r²SCAN+rVV10 predicts that a T-phase (P42/nmc) ZrO₂ (110) film with 12 layers of metal ions and vacuum on both sides (indexing cell: 3.6 × 3.6 × 5.2 Å, adsorbates: none) (remark: not checked against measurements; it may have no barrier to the lower form; only metastable; the k-mesh can miss a band edge) has an electron affinity (from the bulk band edge, mean of both faces) of 3.46 eV. r²SCAN+rVV10//rev-vdW-DF2 gives an adlayer of EtCp on Ru(101̄5) (cell cross-section 1.69 nm^2) (remark: not checked against measurements; a forced packing, past saturation) a mean formation energy per adsorbate (4.7 per nm², against CH4(g) and H2(g)) of 6.76 eV. rev-vdW-DF2 predicts that the reaction SiH₄* + I* → SiH₃* + HI* on Si-terminated tetragonal MoSi₂(112) (remark: not checked against measurements) has a reaction energy (each species adsorbed separately) of 0.70 eV. DFT-r2SCAN predicts that slip by 1/2[1-10] on (111) in Si [Fd-3m] (in the shuffle set, with 2×10²⁰ free electrons per cm³) (remark: not checked against measurements) has a unstable stacking fault energy (also relaxed sideways) of 1707 mJ/m² and a fraction of the slip at the energy's maximum (also relaxed sideways) of 0.5. r²SCAN with semicore states predicts that an O atom (bonded to 3 In at 2.09 to 2.14 Å) in reduced-density amorphous InGaZnO₄ (ρ = 4.75 g cm⁻³) (undefected host, quenched structure no. 8) (remark: such values missed their lab check; a learned potential made the glass) has a quadrupole coupling C_Q of ¹⁷O of 5.51 MHz. DFT-HSE06 gives Pt adatom on free-standing monolayer 2H-MoS₂ (remark: a charge is only barely stable) a most stable charge with Fermi level in mid gap of 0.00 e, a highest stable charge of 1 e and a lowest stable charge of 0.00 e. DD-RSH-CAM predicts that a palladium atom occupying a tungsten lattice site in 2H-WSe₂ (remark: less sure for a partly filled d or f shell; a charge may not be stable) has a transition level above valence band (-1/-2) of 1.40 eV and a transition level below conduction band (-1/-2) of 0.11 eV. r²SCAN+rVV10 predicts that pyrrole adsorbed on dried amorphous SiO2, with strained, exposed Si and 1.4 free OH per nm² (adsorbed without dissociation, 0.69/nm²) (remark: one small patch, and a learned potential made the glass; the surface is metastable, as it has a lower form) has a shortest bond from adsorbate C to surface Si of 2.05 Å, a largest change in C-C bond length on adsorption of 0.063 Å, a largest change in C-N bond length on adsorption of 0.058 Å and a largest change in C-H bond length on adsorption of 0.013 Å. r²SCAN ΔSCF on r²SCAN+rVV10 geometries gives an N atom (bonded to 3 C, and to Ru of the surface) of intact adsorbed NMe3 on clean (110)-oriented RuAl surface (at a coverage of 1.00/nm²) (remark: its lab check passed, but had no case like this) a core-level N 1s binding energy (from the Fermi level, calibrated to one measured line) of 400.14 eV. PBEsol + transition-state theory with r²SCAN vibrations gives CoSi2 [Fm-3m] (stoichiometric crystal) (remark: the same calculation in r2SCAN missed its lab check on diffusion in compounds; the vibrations may not be converged with the k-points; a lower path may exist) a log10 of the net-transport (not tracer) diffusivity of Si in cm²/s at 100 °C of -50.7, a log10 of the net-transport (not tracer) diffusivity of Si in cm²/s at 300 °C of -34.5 and a log10 of the net-transport (not tracer) diffusivity of Si in cm²/s at 400 °C of -30.0. harmonic transition-state theory on rev-vdW-DF2 gives SiClI₂* dissociation into SiClI* and I* on the Si-terminated C49-TiSi₂(021) surface (a < c < b) (remark: this method missed its lab check on barriers; the barrier may be far too high, as the path may not begin at the reactant's lowest pose) a log10 of the backward rate constant in s⁻¹ (300 °C, per site at unit coverages) of 3.5. PBEsol on r²SCAN+rVV10 geometries predicts that I41/amd TiO₂ (anatase) as a freestanding (001) slab 6 cation layers thick ((2×2) surface cell of 57 Å², 6 HF adsorbed per side) (remark: not checked against measurements; some molecules are loosely bound and turn easily; sensitive to the arrangement of H) has a magnitude of the difference between its faces' vacuum levels of 0.00 eV. DFT-r2SCAN predicts that an O atom (bonded to 1 In, 1 Ga and 1 Zn at 1.85 to 2.08 Å) (the higher in coupling of 2 such) in amorphous indium gallium zinc oxide with an atomic ratio of In:Ga:Zn = 3:1:2 (undefected host, quenched structure no. 6) (remark: such values missed their lab check; a learned potential made the glass) has a quadrupole coupling C_Q of ¹⁷O of 5.11 MHz and a field-gradient asymmetry η of 0.73. ωB97M-V/C-PCM//B3LYP-D4 with no outer waters gives [Co(H₂O)₆]³⁺(aq) + NH₃(aq) ⇌ [Co(NH₃)(H₂O)₅]³⁺(aq) + H₂O (remark: the same calculation in ωB97M-V/SMD missed its lab check) a log10 of the binding constant at 25 °C of 13.9. HISS gives an N vacancy near the interface of a Si₃N₄ layer on the polar faces of Al₀.₂₅Ga₀.₇₅N (N-face (0001̄) Al₀.₂₅Ga₀.₇₅N/a-Si₃N₄ interface 2, site 5.3 Å into the Si₃N₄, bonded to 3 Si, E_F = E_VBM of Al₀.₂₅Ga₀.₇₅N, μ from N₂ molecules) (remark: one site in one model; a lower state of another sort isn't counted; not checked against measurements) a formation energy (charge 0) of 3.27 eV. ωB97M-V//ωB97X-D3(BJ) gives gaseous CoCl2(C2H4)⁺ (quintet, cation of: dichloro(ethylene)cobalt) (remark: the triplet is spin-contaminated, so the true gap may differ much; a ground state's spin is unsure) an electronic energy of the triplet relative to the quintet of -0.06 eV. ωB97M-V/SMD//B3LYP-D4 gives the Si-O hydrolysis step in acidic wet etching of SiO₂ (modeled by the SiF₃-OSiF₃ cluster) with aqueous H₃O⁺ (3 additional explicit H₂O, etchant at 1 mol L⁻¹, associative reaction path) (remark: this method missed its lab check; probably too high, as the hydronium must stay beside the bond) a gas-phase electronic part of the Gibbs energy barrier at 25 °C of 134.5 kJ/mol, a continuum solvation part of the Gibbs energy barrier at 25 °C of -132.7 kJ/mol, a zero-point part of the Gibbs energy barrier at 25 °C of 4.5 kJ/mol, a thermal enthalpy part of the Gibbs energy barrier at 25 °C of -5.6 kJ/mol and an entropic (-TΔS) part of the Gibbs energy barrier at 25 °C of 65.7 kJ/mol. r²SCAN+rVV10 predicts that the reaction O-H* + Si2H6 → O-SiH2(SiH3)* + H2 on OH-terminated amorphous Al₂O₃ (7.2 OH nm⁻²) (simulation cell cross-section 1.11 nm²) (remark: this method missed its lab check on barriers; includes a surface proton's move; one patch of a glass that a learned potential made; the slab has a lower form) has an activation barrier (from the adsorbed state) of 1.06 eV. HSE06 on r²SCAN geometries predicts that Si (Fd-3m) with B on 3.12% of the Si sites (1.5×10²¹ cm⁻³) (periodic array of neutral dopants, at the undoped r2SCAN lattice, no spin-orbit coupling) (remark: this method missed its lab check) has a theoretical change in the band gap on doping (between the host-like band edges) of -0.052 eV. DFT-PBEsol gives the Rh vacancy on Al-terminated CsCl-type RhAl(100) (ideal cut, lowest-energy termination) (remark: not checked against measurements; may include the magnetism of the slab's underside; this ideal face wouldn't be stable in equilibrium) an effective formation energy (against the bulk, stoichiometric crystal at 300 °C) of 0.00 eV. ωB97M-V/SMD//B3LYP-D4 with no outer waters predicts that the neutral complex [Al(C₆H₆NO₆)(H₂O)₂] in water (octahedral, singlet, ligand bound by 1 amine N and 3 carboxyl O; ligand, in any protonation state: nitrilotriacetate) has an intrinsic atomic orbital charge on Al of 1.45 e, an intrinsic atomic orbital charge on the nitrilotriacetate ligand of -1.89 e, a mean intrinsic atomic orbital charge per water ligand of 0.22 e and an intrinsic atomic orbital charge on the most positive H of 0.457 e. r²SCAN + T-matrix and Boltzmann transport predicts that Gd on Al's site in wurtzite AlN [P63mc] (neutral, 1e20 defects/cm³) (remark: this method missed its lab check) has a mean phonon-defect scattering rate (2 THz) of 12 ns⁻¹, a mean phonon-defect scattering rate (3 THz) of 770 ns⁻¹, a mean phonon-defect scattering rate (4 THz) of 170 ns⁻¹, a mean phonon-defect scattering rate (6 THz) of 83 ns⁻¹, a mean phonon-defect scattering rate (8 THz) of 97 ns⁻¹ and a mean phonon-defect scattering rate (12 THz) of 86 ns⁻¹. rev-vdW-DF2 on r²SCAN+rVV10 geometries gives lone rhenium adatom on suspended monolayer graphene with a subnanometre one-ring pore (six C atoms removed) whose 6 edge atoms are each capped by one fluorine atom (remark: the same calculation in r2SCAN+rVV10 missed its lab check; a second code binds it more weakly) an energy relative to the free atom (at the transition state for passing through) of 0.44 eV. DFT-PBEsol predicts that S on Co's site in Co [Fm-3m] (remark: the same calculation in RPBE missed its lab check) has a relaxation volume of 0.4 Å³, a slope of the formation energy with tensile biaxial strain in the (111) plane of -9 meV/% and a slope of the formation energy with tensile strain under uniaxial stress along [100] of -2 meV/%.